1. alpha-lithamide [I-4]: r²SCAN m<sub>e</sub>* in the ab plane 0.58 mₑ, effective electron mass in the c direction 0.56 mₑ
2. Ti<sub>6</sub>Ge<sub>2</sub>Si [P-62m]: r²SCAN reflectivity at 450 nm 44 %, reflectivity at 550 nm 44 %, reflectivity at 633 nm 55 %, reflectivity at 650 nm 57 %
3. CoAg<sub>2</sub>CaF<sub>6</sub> [P2<sub>1</sub>/c]: r²SCAN+U elastic constant C<sub>46</sub> 3.3 GPa
4. Cu3Mo2O9 [Pnma]: r²SCAN+U shortest Mo–O distance 1.72 angstrom, shortest Cu–O distance 1.86 angstrom
5. AgGaAl [I4mm]: r²SCAN Ag 4d partial density of states at the Fermi level per eV per Ag atom 0.065, Ga 4s partial density of states at the Fermi level per eV per Ga atom 0.13, Ga 4p partial density of states at the Fermi level per eV per Ga atom 0.31, Al 3p partial density of states at the Fermi level per eV per Al atom 0.28
6. K2PbF4 [Pbam]: r²SCAN elastic constant C<sub>11</sub> 64.4 GPa, elastic constant C<sub>12</sub> 20.5 GPa, elastic constant C<sub>13</sub> 30.7 GPa, elastic constant C<sub>22</sub> 33.2 GPa, elastic constant C<sub>23</sub> 30.0 GPa, elastic constant C<sub>33</sub> 65.6 GPa
7. PdLa<sub>2</sub>O<sub>2</sub> [I4/mmm]: r²SCAN lanthanum electric field gradient (V<sub>zz</sub>) 5.51 ×10²¹ V/m², EFG asymmetry parameter η at the La site 0.00, magnitude of the La quadrupole coupling constant 27.4 MHz, highest zero-field quadrupole resonance frequency of the La nuclei 5.88 MHz, oxygen electric field gradient (V<sub>zz</sub>) 0.67 ×10²¹ V/m², EFG asymmetry parameter η at the O site 0.00
8. WV<sub>2</sub>Br<sub>12</sub> [C2/m]: r²SCAN+U+rVV10 E above hull 1 meV per atom, mass density 4.84 g/cm3